First-principles data

Within r2SCAN meta-GGA, Co3RhIr4 (space group Pmma, No. 51) is found to have a formation energy of 0.05 eV/atom.

Gd7RuI12 (space group R-3) was studied in r2SCAN+rVV10, where its electron effective mass equals 30.00 m_e.